{"compound": "mu-phase Ta7Ni6(10-14) surface", "system": "non-spin-polarized", "method": "DFT (r2SCAN)", "surface energy [J/m²]": 2.90}
{"compound": "TlTiTaO5(001) surface", "space_group": "Pnma", "method": "DFT (r2SCAN)", "surface energy [J/m²]": 0.26}
{"compound": "SrSmCoO4(001) surface", "space_group": "I4mm", "system": "non-spin-polarized", "method": "DFT (r2SCAN)", "remark": "may be polar", "surface energy [J/m²]": 1.08}
{"compound": "CsSrSiO3(OH)", "space_group": "P21", "system": "(10-1) surface", "method": "DFT (r2SCAN)", "surface energy [J/m²]": 0.09}
{"compound": "In2Se5(10-1) surface", "space_group": "C2/m", "method": "r²SCAN+rVV10", "remark": "perhaps lowered by a distortion", "surface energy [J/m²]": 0.17}
{"compound": "SrPd2Au4", "space_group": "I4/mmm", "system": "(321) surface", "method": "DFT (r2SCAN)", "surface energy [J/m²]": 1.03}
{"compound": "InHf3N2(10-12) surface", "space_group": "P63/mmc", "method": "DFT (r2SCAN)", "surface energy [J/m²]": 1.72}
{"compound": "InNb3O9(100) surface", "space_group": "Pmc21", "method": "DFT (r2SCAN)", "remark": "perhaps lowered by a distortion", "surface energy [J/m²]": 0.84}
{"compound": "Ta3N(20-21) surface", "space_group": "P6322", "method": "DFT (r2SCAN)", "surface energy [J/m²]": 2.73}
{"compound": "Hf2Pd3P3(301) surface", "space_group": "Pnma", "method": "DFT (PBEsol)", "surface energy [J/m²]": 1.57}
{"compound": "ZrSnO4", "space_group": "P2/c", "system": "(111) surface", "method": "r²SCAN+rVV10", "surface energy [J/m²]": 1.54}
{"compound": "RbPd4S2(010) surface", "space_group": "Cmmm", "method": "DFT (r2SCAN)", "surface energy [J/m²]": 0.35}